Compound  Space group  measured  Method  Result
CsCl-type TlCl  -  hole mass = 0.98 m_e (CsCl structure, along perpendicular, polaron mass, X point)  r2SCAN, averaged at 300 K  average hole effective mass 0.502 m_0
Ca₃Hg₄Po  R3̄m, #166  -  r²SCAN  current spin polarisation (positive for majority spin) 0.0 %; ωp,min over all directions 0.51 eV; free-carrier plasma frequency along the direction where it is highest 3.80 eV; resistivity × mean free path (ρλ) 34.7 10⁻¹⁶ Ω m²; resistivity–mean free path product along the most favorable axis 23.6 10⁻¹⁶ Ω m²; ρλ figure of merit along the least favorable axis 619.0 10⁻¹⁶ Ω m²
BaSnS₂  P2₁/c, #14  -  r2SCAN+rVV10, averaged at 300 K  average hole effective mass 0.66 m_0
ReAg3P2  P-6m2  -  GGA-PBEsol  formation energy -0.1 eV per atom